First-principles data

With DFT-PBEsol, we obtain for In replacing Sn in AgSnSe₂ in R3̄m (1 out of 7) a density of states within about 0.4 eV of the Fermi level of 0.284 states/eV per atom.
Calculations on a neutral monovacancy in β-tin Si in I4₁/amd (cell size N_atoms = 32) with DFT-PBEsol (remark: doubtful: the k-mesh, or the interpolation on it, may be too coarse) yield a density of states within about 0.4 eV of the Fermi level of 0.367 states/eV per atom.
Calculations on Ga6N5P in P3m1 with DFT (LDA) yield a density of states within about 0.4 eV of the Fermi level of 0.047 states/eV per atom.
With DFT-PBE, we obtain for Pt₂Si₃C₃Sn₂ in P3m1 a density of states within about 0.4 eV of the Fermi level of 0.260 states/eV per atom.
With DFT (r2SCAN), we obtain for Ni3Ti-type HfPd₃ a density of states within about 0.4 eV of the Fermi level of 0.144 states/eV per atom.
With DFT-PBE, we obtain for Sr₂N in R3̄m a density of states within about 0.4 eV of the Fermi level of 0.340 states/eV per atom.
Calculations on In replacing Al in Co₃RhAl₄ in Im3̄m (1 out of 16) with DFT-PBE (remark: doubtful) yield a density of states within about 0.4 eV of the Fermi level of 0.449 states/eV per atom.
Calculations on a neutral W-on-Se antisite (site 1 of 4) in TaW2MoSe8 in Pmm2 (24-atom cell) with GFN1-xTB (tight binding) yield a density of states within about 0.4 eV of the Fermi level of 0.152 states/eV per atom.
Calculations on Pt4SSe6Te in P3m1 with optB88-vdW yield a density of states within about 0.4 eV of the Fermi level of 0.267 states/eV per atom.
Calculations on Al replacing Si (next to 2 Si, 3 Ti and 4 Zr) in ordered Zr₀.₅Ti₀.₅Si in P2₁/m (Al doping level: 12.5%) with DFT-PBEsol yield a density of states within about 0.4 eV of the Fermi level of 0.408 states/eV per atom.
Calculations on a neutral Si antisite on the Ni site in CoNiSi₄ in R3̄m (cell size N_atoms = 24) with DFT-PBEsol yield a density of states within about 0.4 eV of the Fermi level of 0.265 states/eV per atom.
With DFT-PBEsol, we obtain for Hf₂IrPtSi₂ in Pmc2₁ a density of states within about 0.4 eV of the Fermi level of 0.468 states/eV per atom.